With GGA-PBEsol, we obtain for a neutral Ga vacancy (5-fold site) in La2Pt4Ga3Si (C222) (30-atom cell) a density of states within about 0.4 eV of the Fermi level of 0.532 states/eV per atom.

With HSE, we obtain for the (11-20) surface of Ta2WN3 (P-6m2) (4.4 Å film) a density of states within about 0.2 eV of the Fermi level of 0.554 states/eV per atom.

Calculations on Cs₂H₂S₄Th(110) surface (P1̄, no. 2) (film 9.8 angstroms in thickness) with HSE yield an ionization energy of 5.25 eV.

With GGA-PBEsol, we obtain for Si(Ga) in Ba₂Au₆ZnGa intermetallic (R3̄m, no. 166) (substitution level 1/4) a substitution energy of -0.15 eV.

With HSE, we obtain for Zr₃ZnIn₂ intermetallic (P4/mmm, no. 123) a density of states within about 0.4 eV of the Fermi level of 0.518 states/eV per atom.

Calculations on Mg(Sc) (site 2 of 2) in YSc₂GaN₄ (yttrium scandium gallium nitride) (Pm, no. 6) (substitution level 1/8) with DFT-LDA (remark: doubtful) yield a net spin moment of the cell of 0.380 μB and a largest spin moment on one atom of 0.080 μB.

With HSE, we obtain for Sb(Co) in wurtz-kesterite CoLi₂S₄Sn (substitution level 1/4) a substitution energy of 3.36 eV.

Calculations on neutral Znᵢ in Ca₃Au₄Zn₂In₂ intermetallic (P3̄m1, no. 164) (33-atom supercell) with HSE yield a density of states within about 0.4 eV of the Fermi level of 0.361 states/eV per atom.

Calculations on a (001) slab of TiVSn intermetallic (I4/mmm, no. 139) (film 21.4 angstroms in thickness) with HSE12s yield a work function of 4.24 eV.

With GGA-PBEsol, we obtain for a thin (100)-oriented layer of Mg₂LaSnGe (magnesium lanthanum tin germanide) (roughly 9 Å in thickness, outermost Mg sites occupied by Cd) a work function of 3.33 eV.

With mBEEF, we obtain for Cs₂MgMnCl₆ (cesium magnesium manganese chloride) (I4/mmm, no. 139) a largest spin moment on one atom of 4.587 μB.

With SCAN+rVV10, we obtain for Au₂Se₄SiSr(100) surface (I222, no. 23) (film 6.6 angstroms in thickness) (remark: doubtful: it includes the strain energy of another functional's geometry) a surface energy of 0.43 J/m2.